According to DFT-LDA, polar orthorhombic (Pca21) Hf0.5Zr0.5O2 with In on 3.12% of the cation sites and Ta on 3.12% of the cation sites (stress-free, one quasi-random Hf15Zr15InTaO64 cell) (remark: not checked against measurements) has a lattice constant a of 5.197 Å, a lattice constant b of 4.995 Å and a lattice constant c of 5.014 Å.
According to HSE, wurtzite AlN with Sr on 4.17% of the cation sites and Hf on 4.17% of the cation sites (stress-free, one quasi-random Al44Sr2Hf2N48 cell) (remark: not checked against measurements) has a lattice constant a of 3.162 Å and a lattice constant c of 5.018 Å.